Calculated properties

Bi2Ni2O7 (space group Fd-3m) by r²SCAN => net magnetic moment μ 0.00 μB per atom
Cu15Al16Si4O40 (space group Cm) by r2SCAN+U+rVV10 (remark: the magnetic order is undecided) => net magnetic moment μ 0.01 μB per atom
V4C3S2 (space group P-3m1) by r²SCAN => net magnetic moment μ 0.00 μB per atom
ScTiTaOs4Al (space group P4/mmm) by PBEsol => net magnetic moment μ 0.00 μB per atom